DFT results

r²SCAN molecular dynamics run on clean Si(100)-p(2×2) buckled-dimer surface after addition of 13.5 Cl atoms per nm², recoil ejection of SiCl3 from the surface, COM kick to SiCl3 along the outward normal, E_recoil = 3.445 eV, 1 Si-Si bond to slab, group's Si at depth 1.88 Å from topmost atom, A_cell = 1.18 nm², T = 0 K, one run (remark: may be off, as the trajectory didn't conserve energy well) finished: potential energy change at 23.68 fs = 0.39 eV, potential energy change at 51.5 fs = 1.07 eV, potential energy change at 83.3 fs = 1.69 eV, potential energy change at 131 fs = 2.11 eV, potential energy change at 270.11 fs = 2.52 eV, potential energy change at 373.45 fs = 2.58 eV